Calculated properties

Crystal; Symmetry; Functional; Remark; Heat of formation [eV/atom]; measured
RaSr2RhO5; Immm, orthorhombic; OFR2; doubtful: it includes the strain energy of another functional's geometry; -2.25; -
Ba3Al2O6; I4/mmm, tetragonal; MACE-MPA-0 (machine-learned potential); -; -2.85; Ba3Al2O6 (Pa-3): formation enthalpy -845.58 kcal/mol, or -3.3334 eV/atom (298 K)
TaSn2Pt2Te10; C2/m, monoclinic; SCAN+rVV10; doubtful: it includes the strain energy of another functional's geometry; -0.23; -
Ti3Ru4; I4/mmm, tetragonal; DFT (r2SCAN); -; -0.30; -